First-principles data

ωB97M-V//ωB97X-D3(BJ) run on dissociative electron capture by BeF to give Be + F⁻ in the gas phase (remark: not checked against measurements) finished: minimum energy thermochemically required for the reaction at 0 K = 2.34 eV